Computed values

At the r2SCAN-D4/SMD//B3LYP-D4 level, cleavage by HF in water of the Si–N bond of a corner Si(OH)-NH unit in the silicon nitride cage cluster Si4(NH)6 with its remaining corners capped by H (3 further explicit waters, etchant at 1 mol/L, associative path) (remark: this method missed its lab check) shows a Gibbs energy change ΔG for forming the prereaction complex from the separated reactants at 25 °C of -12.8 kJ mol⁻¹, a ΔG of TS1 for Si-F bond formation at 25 °C with respect to the separate reactants of 7.0 kJ mol⁻¹, a G(adduct intermediate) − G(separated reactants) at 25 °C of -47.4 kJ mol⁻¹, a G_rel(TS2) at 25 °C (Si–N bond rupture, isolated reactants = 0) of -44.8 kJ mol⁻¹ and a relative Gibbs energy of the post-reaction complex (25 °C, separated reactants as zero) of -119.2 kJ mol⁻¹.
At the r2SCAN level, an O atom (bonded to 4 In; to 3 In without the defect; 3.02 Å from the defect) at an O vacancy (charge 0; the missing O was bonded to 2 In and 1 Ga; nearest metals In at 1.6 Å, In at 1.8 Å, In at 2.7 Å, Ga at 2.8 Å and Ga at 3.4 Å) in amorphous mixed oxide of indium, gallium and zinc in the atomic proportions 2:1:1 (remark: such values missed their lab check; a learned potential made the glass; the sign means little, as η is near 1) shows a nuclear quadrupole coupling constant C_Q of ¹⁷O of -1.74 MHz and a quadrupolar asymmetry of 0.96.